Computed values

CsRbCdNiF6 (F-43m); r²SCAN (remark: not the ground state); shear modulus (Hill average) 35.47 GPa; Young's modulus (Hill average) 91.94 GPa; largest spin moment on one atom 1.759 μB; energy of mixing from Rb2CdNiF6 and Cs2CdNiF6 in the Fm-3m structure 3.089 meV/atom; Poisson's ratio (Hill average) 0.296; longitudinal speed of sound in a polycrystal 4.784 km/s
Ni₆CoCu₂In₆ (No. 148); PET-OMat-S (machine-learned potential); shear modulus (Hill average) 33.46 GPa; Young's modulus (Hill average) 90.83 GPa; highest zone-centre vibration of the computed cell 235.1 cm⁻¹; energy of mixing from Ni2CuIn2 and Ni2CoIn2 in the P-3m1 structure -1.677 meV/atom; Poisson's ratio (Hill average) 0.357; longitudinal speed of sound in a polycrystal 4.236 km/s
ordered Mg₀.₇₅Cd₀.₂₅IrRhAl (No. 215); PET-OMat-S (machine-learned potential); shear modulus (Hill average) 88.84 GPa; Young's modulus (Hill average) 227.9 GPa; highest zone-centre vibration of the computed cell 362.8 cm⁻¹; energy of mixing from MgIrRhAl and CdIrRhAl in the F-43m structure 0.114 meV/atom; Poisson's ratio (Hill average) 0.283; longitudinal speed of sound in a polycrystal 5.274 km/s
SrNb₂O₆ (strontium metaniobate) (No. 12); GGA-PBEsol; shear modulus (Hill average) 46.12 GPa; Young's modulus (Hill average) 119.2 GPa; highest zone-centre vibration of the computed cell 846.6 cm⁻¹; Poisson's ratio (Hill average) 0.292; longitudinal speed of sound in a polycrystal 5.790 km/s; transverse speed of sound in a polycrystal 3.138 km/s